crystal, case, functional, remark, change in the electron barrier on polarization switching (pointing away from the electrode minus toward it) [eV]
zero-bias MIM junction of FE Hf0.5Zr0.5O2(001) (Pca2_1) with Mo(110) on both sides, "8 cation planes thick, ordered alloy, bcc Mo strained to fit the film, abrupt single-domain model, polarization counted from cubic fluorite, with 1/2 O removed and 1/2 F added for each outermost cation at its top interface, at the bottom electrode", PBEsol with a finer k-mesh on r2SCAN+rVV10 geometries, the same calculation in r2SCAN+rVV10 missed its lab check; includes any change in the interface's bonding, 0.04